Calculated properties

HSE06 predicts that C on As's site next to a vacancy of As in zinc-blende GaAs (F-43m) (charge +1, spin 1/2, about Cs symmetry, nucleus: Ga with 3 As at 2.44 to 2.45 Å, with the most spin) (remark: this charge is never the stable one; the isotropic part lacks core polarization) has a gallium-69 contact hyperfine constant of 656 MHz and a Ga-69 dipolar hyperfine constant A_dip (A∥ = A_iso + 2A_dip) of 65.4 MHz.

LAK on r²SCAN geometries predicts that an O atom (neighbours Ga at 1.82 Å (which has 4 O), Zn at 2.00 Å (3 O), In at 2.11 Å (5 O), Zn at 2.24 Å (6 O); 2.41 Å from the defect) at an O vacancy holding one H (charge -1; as H on metal; the missing O was bonded to 1 In and 2 Zn; nearest metals Zn at 1.8 Å, In at 1.9 Å, Zn at 1.9 Å, In at 3.1 Å and Ga at 3.5 Å) in non-crystalline In–Ga–Zn oxide with [In]:[Ga]:[Zn] = 3:1:2 (remark: such values missed their lab check; a learned potential made the glass; it may ionize in a larger cell; metals trap two of the electrons, and in HSE06 such forms are almost never as stable as charge +1; the sign means little, as η is near 1) has a ¹⁷O QCC (C_Q) of 2.05 MHz and an EFG asymmetry parameter η of 0.90.

LAK on r²SCAN geometries gives an O atom (bonded to 3 In; 3.06 Å from the defect) at interstitial H (charge -1; as H on metal; nearest metals In at 1.8 Å, In at 2.2 Å, Zn at 2.4 Å, Ga at 3.1 Å and Ga at 3.3 Å) in InGaZnO4 (amorphous) (remark: such values missed their lab check; a learned potential made the glass; usually not the lowest form at this charge; includes a lasting rearrangement of the glass) a ¹⁷O QCC (C_Q) of 4.33 MHz.

r²SCAN on PBEsol geometries gives substitutional Sc (Nb site) at the 1/2⟨111⟩ dislocation of screw character in cubic Nb (No. 229) (b = 1/2⟨111⟩, line direction ⟨111⟩, defect spacing of 8.5 Å along the line) (remark: this method missed its lab check in other metals) a defect–dislocation binding energy, positive for attraction of 0.21 eV.

HSE06-D3//r²SCAN+rVV10 predicts that hexafluorobutadiene adsorbed on bare MgO(100) (coverage 0.71 per nm², intact) (remark: not checked against measurements; at best metastable, as a reacted form is lower in r2SCAN+rVV10) has an E_ads (negative for stable adsorption) of -1.08 eV.

ωB97M-V/SMD//B3LYP-D4 gives the intermediate in the aqueous oxidation of the Si-Si bond of Si(OH)3-SiH2SiH3 (a cluster model of silicon) by peracetic acid (3 further explicit waters, etchant at 1 mol/L, multistep oxidation; at this point: adduct) a Wiberg bond index of the Si–Si bond to the leaving group of 0.82, an intrinsic atomic orbital partial charge on the central silicon atom of 1.52 e and a partial charge on the leaving silicon from intrinsic atomic orbital analysis of 0.11 e.

rev-vdW-DF2//r²SCAN+rVV10 predicts that the reaction Hf* + 4 F* + 3 Al(CH3)3(g) → Hf vacancy + HfF(CH3)3(g) + 3 AlF(CH3)2(g) at a top Hf atom (originally bonded to 6 F) on (-111) surface of HfF4 (1.78 nm² supercell) (remark: r2SCAN+rVV10 missed its lab check on which materials etch) has a ΔE_rxn per atom removed (overall reaction) of 3.09 eV.

HISS predicts that the C_O-Sn_Hf complex in monoclinic HfO2 (No. 14) (O sublattice position coordinated by 3 Hf atoms, mean separation 2.08 Å, total spin magnetization 0 μB (charge state +2), 1 μB (charge state +1), metastable state of the +1 defect) (remark: it has rearranged away from the named sites; one charge is never the lowest (negative U)) has a ΔQ (+2/+1) of 4.11 amu^½ Å and a maximum atomic displacement between charge states +2 and +1 of 0.40 Å.

RPBE gives Mn3/Mo(110) (lowest-energy structure found, unreacted with the surface) (remark: the same calculation in r2SCAN+rVV10 missed its lab check; its magnetic state differs between methods) an average adatom–adatom binding energy per atom of the cluster, isolated-adatom reference (positive = attractive) of 0.18 eV, an E_detach (one atom to an isolated adatom) of 0.33 eV and a mean adsorption energy per atom relative to free atoms (positive = exothermic) of 3.03 eV.

r²SCAN gives tetragonal MgF2 (No. 136) (rutile structure, shear on the (010) plane in the [001] direction, remaining stresses relaxed to zero) a strain energy at 21% shear strain of 81.6 meV atom⁻¹, a strain energy at 24.5% shear strain of 109.0 meV atom⁻¹, a strain energy at 28% shear strain of 139.3 meV atom⁻¹, a strain energy at 31.5% shear strain of 171.9 meV atom⁻¹, a strain energy at 35% shear strain of 206.4 meV atom⁻¹ and a strain energy at 37.1% shear strain of 228.0 meV atom⁻¹.

HSE06 on r²SCAN geometries gives an O atom (bonded to 4 Zn; 2.48 Å from the defect) at an O vacancy with one H 2.2 Å away (charge -1; as H on metal; the missing O was bonded to 4 Zn; the metals nearest to the vacant site are Zn at 1.6 Å, Zn at 1.6 Å, Zn at 1.9 Å, Zn at 2.3 Å and Zn at 3.4 Å) in amorphous indium-zinc oxide (1:5 In:Zn) (remark: such values missed their lab check; a learned potential made the glass; it may ionize in a larger cell; metals trap two of the electrons, and in HSE06 such forms are almost never as stable as charge +1) a ¹⁷O QCC (C_Q) of -1.52 MHz.

HSE06 predicts that interstitial vanadium diffusion in tetragonal rutile SnO2 (path: the lowest for long-range travel along one line, charge +3) (remark: not checked against measurements) has a migration barrier E_m of 0.78 eV and a migration volume ΔV_m = ∂E_m/∂P of 2.7 Å^3.

B3LYP-D4/C-PCM predicts that the aqueous cleavage of the Si-N bond of Si(NH2)F2-N(SiH3)2 (a cluster model of silicon nitride) by two HF (3 further explicit waters, etchant at 1 mol/L, its parts already together, associative path) (remark: this method missed its lab check; rough, as its top isn't a saddle; ωB97M-V's Si-N barriers are far below those from measured etch rates) has a free-energy increase ΔG at 25 °C between the two states identified by ωB97M-V as setting the barrier of 35.4 kJ/mol.

G0W0@ωB97X-D3(BJ)//ωB97X-D3(BJ) predicts that gaseous CClI (name: chloroiodomethylene) has a binding energy of the occupied level numbered 1 from the HOMO, degenerate sets counted once of 9.4 eV, a binding energy of the occupied level numbered 2 from the HOMO, degenerate sets counted once of 10.4 eV, a binding energy of the occupied level numbered 3 from the HOMO, degenerate sets counted once of 10.7 eV, a binding energy of the occupied level numbered 4 from the HOMO, degenerate sets counted once of 13.8 eV, a binding energy of the occupied level numbered 5 from the HOMO, degenerate sets counted once of 13.9 eV and a binding energy of the occupied level numbered 6 from the HOMO, degenerate sets counted once of 14.6 eV.

optB88-vdW//rev-vdW-DF2 gives the reaction 2 Ti(N(CH3)2)2Cl2(g) + 4 SiH2I2(g) → TiSi2(s) + TiCl4(g) + 2 SiI4(g) + 4 CH3NCH2(g) + 6 H2(g) (remark: this method missed its lab check, putting depositions too far uphill) an electronic contribution to the reaction energy of 5.95 eV, a reaction free energy at 200 °C with each gas at 1 bar of 1.28 eV, a reaction free energy at 300 °C with each gas at 1 bar of 0.48 eV and a reaction free energy at 400 °C with each gas at 1 bar of -0.33 eV.

r²SCAN + T-matrix predicts that the point defect Co_B in cubic BAs (q = -1, spin state 2S = 3) (remark: not checked against measurements; leaves out scattering by the defect's spin or reorientation) has a lowest resonant phonon-scattering frequency, sharp or broad, from the scattering phase shifts of 3.9 THz.

r²SCAN ΔSCF on r²SCAN+rVV10 geometries gives a C atom (bonded to 3 H and Al; one of 5 alike) of intact adsorbed Al2Me6 on SiO2(101) (α-cristobalite, single SiOH: 4.9 nm⁻²) (adsorbed at a surface density of 0.61 × 10¹⁴ per cm²) (remark: not checked against measurements; partly dissociated, with a bond stretched by over 18%) an initial-state part of the C 1s shift (relative to C bonded to 3 H and Al in gaseous Al2Me6) of 0.19 eV.

HSE06 gives a vacant Si site near the interface between a SiO2 overlayer and Si0.75Ge0.25(110) constrained to the in-plane lattice of Si (d_int = 2.9 Å in Si0.75Ge0.25 (interface #1), 1NN shell: 2 Ge, 2 Si) (remark: one site in one model; shallow levels aren't counted; includes a wider rearrangement of the stack; its rebonding leaves an atom further out short of a bond) a stable charge state at the VBM of Si0.75Ge0.25 of 0.00 e and a stable charge q at the Si0.75Ge0.25 conduction-band edge Fermi level position of -2 e.

r²SCAN gives a Ga atom (bonded to 6 O at 1.80 to 2.23 Å) in amorphous indium-gallium oxide (1:5 In:Ga) (quenched, defect-free, sample ID 5) (remark: such values missed their lab check; a learned potential made the glass) a gallium-71 quadrupolar coupling C_Q of -38.2 MHz and an EFG asymmetry parameter η of 0.19.

HSE06 on r²SCAN geometries gives a Ga atom (bonded to 5 O; to 4 O without the defect; 2.53 Å from the defect) at interstitial H (charge -1; as a hydroxyl; nearest metals Ga at 2.3 Å, Ga at 2.5 Å, Ga at 2.5 Å, Ga at 2.6 Å and Ga at 2.7 Å) in non-crystalline In–Ga–Zn oxide with [In]:[Ga]:[Zn] = 1:4:1 (remark: such values missed their lab check; a learned potential made the glass; it may ionize in a larger cell; metals trap two of the electrons, and in HSE06 such forms are almost never as stable as charge +1) a gallium-71 quadrupolar coupling C_Q of -32.3 MHz.

r²SCAN gives an O atom (bonded to 1 In and 2 Ga; 3.58 Å from the defect) at an O vacancy with one H 2.1 Å away (charge -1; as H on metal; the missing O was bonded to 2 In and 1 Ga; the metals nearest to the vacant site are Ga at 1.6 Å, In at 2.0 Å, In at 2.2 Å, In at 3.7 Å and Ga at 3.7 Å) in amorphous indium-gallium oxide (1:1 In:Ga) (remark: such values missed their lab check; a learned potential made the glass; it may ionize in a larger cell; metals trap two of the electrons, and in HSE06 such forms are almost never as stable as charge +1) a ¹⁷O QCC (C_Q) of 5.18 MHz and an EFG asymmetry parameter η of 0.31.

DD-PBE0 on HSE06 geometries gives the O_N-Si_B complex in h-BN (No. 194) (at the measured lattice, charge +1, spin 1/2, about Cs symmetry, nucleus: Si with 2 N at 1.68 Å and 1 O at 1.75 Å, part of the defect and with the most spin) (remark: the isotropic part lacks core polarization) an isotropic hyperfine constant a(²⁹Si) of -1097 MHz and a ²⁹Si anisotropic hyperfine parameter b (with A∥ = a + 2b) of -62.7 MHz.

r²SCAN gives a Ga atom (with a share of the trapped electrons; neighbours O at 1.86, 1.89 and 1.94 Å; nearest metal In at 2.69 Å; 1.48 Å from the defect) at an O vacancy with one H 3.2 Å away (charge -1; as H on metal; the missing O was bonded to 1 In, 1 Ga and 2 Zn; the metals nearest to the vacant site are Ga at 1.5 Å, In at 1.9 Å, Zn at 2.2 Å, In at 3.0 Å and In at 3.6 Å) in non-crystalline In–Ga–Zn oxide with [In]:[Ga]:[Zn] = 2:1:2 (remark: not checked against measurements; a learned potential made the glass; metals trap two of the electrons, and in HSE06 such forms are almost never as stable as charge +1; without the cell's charged background, about 0.2 eV higher per unit of positive charge; with the core hole its sign may differ) an initial-state ΔBE(Ga 1s) vs. the Ga mean in the defect-free film of 0.13 eV and an initial-state Ga 1s core-level shift (CLS) from the same atom's binding energy in the pristine structure of 0.01 eV.

HSE06 predicts that the Sr_Hf-W_Hf complex in ordered Hf0.5Zr0.5O2 (No. 7) (polar orthorhombic phase, Hf and Zr in alternate (001) planes, charge -2, spin 1, about C1 symmetry, nucleus: O with 1 Zr at 1.97 Å, 1 W at 2.00 Å and 1 Sr at 2.26 Å, 2.0 Å from the atom with the most spin) has a ¹⁷O isotropic hyperfine coupling constant of -0.37 MHz, an A_dip(¹⁷O) (A∥ = A_iso + 2A_dip) of -2.87 MHz, a ¹⁷O NQCC of -2.80 MHz, an EFG asymmetry parameter η of 0.56, a Voronoi spin population of the atom of 0.084 electrons and a local p-channel spin population (PAW-sphere projection) of 0.030 electrons.